Computed values

tetragonal Hf5VRu4 [P4/mmm, #123]; r²SCAN; absolute local spin moment on V including SOC: 2.36 Bohr magnetons
MnNpTiO6 [P-31c]; r2SCAN+U; absolute local spin moment on Mn including SOC: 4.30 Bohr magnetons; absolute local spin moment on Np including SOC: 1.03 Bohr magnetons; total spin moment (SOC included): 5.93 μB per formula unit
UH2I2Cl2 [C2/m]; r2SCAN+rVV10; absolute local spin moment on U including SOC: 1.74 Bohr magnetons; total spin moment (SOC included): 1.89 μB per formula unit
Co2NiIr2 [P-1]; r²SCAN; absolute local spin moment on Co including SOC: 2.03 Bohr magnetons; absolute local spin moment on Ni including SOC: 0.77 Bohr magnetons; absolute local spin moment on Ir including SOC: 0.42 Bohr magnetons; total spin moment (SOC included): 5.34 μB per formula unit
monoclinic Pb2Mo(PO4)(P2O7) [P21/c, #14]; r2SCAN+U; absolute local spin moment on Mo including SOC: 1.76 Bohr magnetons
monoclinic Bi12NiO20 [C2, #5]; r2SCAN+U; absolute local spin moment on Ni including SOC: 1.92 Bohr magnetons; total spin moment (SOC included): 3.99 μB per formula unit
cubic ZnPuF6 [Fm-3m, #225]; r²SCAN; absolute local spin moment on Pu including SOC: 3.34 Bohr magnetons
trigonal TlCoOsO6 [P312, #149]; r2SCAN+U; absolute local spin moment on Os including SOC: 0.39 Bohr magnetons; total spin moment (SOC included): 0.89 μB per formula unit
SrYbF5 [C2/c]; r²SCAN; absolute local spin moment on Yb including SOC: 0.89 Bohr magnetons; total spin moment (SOC included): 0.92 μB per formula unit
monoclinic MnRuIr3 [C2/m, #12]; r²SCAN; absolute local spin moment on Mn including SOC: 3.49 Bohr magnetons; absolute local spin moment on Ru including SOC: 0.43 Bohr magnetons
AuCu3-type PuAl3; r²SCAN; absolute local spin moment on Pu including SOC: 4.66 Bohr magnetons
tetragonal NiAu3 [P4/mmm, #123]; r²SCAN; absolute local spin moment on Ni including SOC: 0.57 Bohr magnetons
trigonal Rb3Na2HgF9 [P-3m1, #164]; r²SCAN; absolute local spin moment on Hg including SOC: 0.52 Bohr magnetons; total spin moment (SOC included): 1.96 μB per formula unit
monoclinic Nb3VIr4 [P2/m, #10]; r²SCAN; absolute local spin moment on V including SOC: 1.05 Bohr magnetons; total spin moment (SOC included): 0.78 μB per formula unit
monoclinic Rb2TlCeSe4 [P2/m, #10]; r2SCAN+rVV10; absolute local spin moment on Ce including SOC: 0.73 Bohr magnetons
NaOs(PO4)2 [C2/m]; r²SCAN; absolute local spin moment on Os including SOC: 1.24 Bohr magnetons
trigonal Hf3NbZn8 [P3m1, #156]; r²SCAN; absolute local spin moment on Nb including SOC: 0.77 Bohr magnetons; total spin moment (SOC included): 3.50 μB per formula unit
Ba3ScPu2O9 [P-3m1]; r²SCAN; absolute local spin moment on Pu including SOC: 2.98 Bohr magnetons; total spin moment (SOC included): 0.00 μB per formula unit
CeIr2B2 [Fddd]; r²SCAN; absolute local spin moment on Ce including SOC: 0.92 Bohr magnetons; total spin moment (SOC included): 1.06 μB per formula unit
FePt3Cu [C2/c]; r²SCAN; absolute local spin moment on Fe including SOC: 3.41 Bohr magnetons; total spin moment (SOC included): 4.05 μB per formula unit
cubic PuP2O7 [Pa-3, #205]; r²SCAN; absolute local spin moment on Pu including SOC: 3.37 Bohr magnetons; total spin moment (SOC included): 3.83 μB per formula unit
monoclinic Ga2UBr8 [C2/m, #12]; r2SCAN+rVV10; absolute local spin moment on U including SOC: 1.84 Bohr magnetons; total spin moment (SOC included): 1.90 μB per formula unit
Cs3Mg2PuCl9 [P-3m1]; r2SCAN+rVV10; absolute local spin moment on Pu including SOC: 5.25 Bohr magnetons; total spin moment (SOC included): 5.87 μB per formula unit
tetragonal NiTaO4 [I41md, #109]; r2SCAN+U; absolute local spin moment on Ni including SOC: 1.16 Bohr magnetons; total spin moment (SOC included): 1.00 μB per formula unit
Ti4Ta2Nb [P-1]; r²SCAN; absolute local spin moment on Ti including SOC: 0.46 Bohr magnetons
Al6Am4PoO12 [I-43m]; r²SCAN; absolute local spin moment on Am including SOC: 6.01 Bohr magnetons; total spin moment (SOC included): 27.42 μB per formula unit
orthorhombic NiCoTe2 [Ibam, #72]; r2SCAN+rVV10; absolute local spin moment on Ni including SOC: 0.42 Bohr magnetons; absolute local spin moment on Co including SOC: 1.82 Bohr magnetons
VSn [I4/mmm]; r²SCAN; absolute local spin moment on V including SOC: 1.40 Bohr magnetons
Hf6Co7Ga16 [Fm-3m]; r²SCAN; absolute local spin moment on Co including SOC: 0.63 Bohr magnetons; total spin moment (SOC included): 3.83 μB per formula unit
tetragonal NbCoAuZn [P4mm, #99]; r²SCAN; absolute local spin moment on Co including SOC: 1.53 Bohr magnetons
monoclinic Rb3NpBr6 [P21/c, #14]; r2SCAN+U; absolute local spin moment on Np including SOC: 3.65 Bohr magnetons; total spin moment (SOC included): 3.88 μB per formula unit
orthorhombic (NO2)IrF6 [Cmmm, #65]; r2SCAN+rVV10; absolute local spin moment on Ir including SOC: 0.78 Bohr magnetons; absolute local spin moment on F including SOC: 0.09 Bohr magnetons